| compound | system | method | Ga–NH3 bond length [angstrom] | Ga–OH distance [angstrom] | shortest Ga–O(water) distance [angstrom] | longest Ga–water bond distance [angstrom] |
|---|---|---|---|---|---|---|
| aqueous [Ga(NH3)(OH)(H2O)4]²⁺ ion | S = 0 state in an octahedral environment | B3LYP-D4/C-PCM with no outer waters | 2.026 | 1.857 | 2.065 | 2.091 |